Computed values

Formula  System  Method  Remark  Result
bare W(110)  reaction HfCp(OMe)3 → C8H13HfO3* + H* (by C-H scission; HfCp(OMe)3 = (cyclopentadienyl)trimethoxohafnium) at a full inhibitor layer of butanethiol (bound by BuSH → C4H9S* + ½ H2; 6.1 per nm²), less one molecule per cell,, 1.48 nm² cell  r2SCAN+rVV10  not checked against measurements; the inhibitors move aside, over an unknown barrier; the reference layer relaxed to a lower form  reaction energy (from the separated reactants to the adsorbed products) 0.30 eV
clean TiN(100) surface  reaction RuCpEt(CO)2 → Ru(C5H5)(CO)2* + Et* (RuCpEt(CO)2 = dicarbonyl(cyclopentadienyl)(ethyl)ruthenium) at a full inhibitor layer of acetylacetone (enol) (bound by Hacac → C5H7O2* + ½ H2; 3.4 per nm²), 1.78 nm² supercell, gas pressure 10 Pa  transition-state theory on rev-vdW-DF2//r2SCAN+rVV10  not checked against measurements; from a constrained structure, not a true saddle; its electronic state is in doubt; with estimated vibrations  log10 of the rate constant of the reaction from the adsorbed state in s⁻¹ (250 °C) -35.4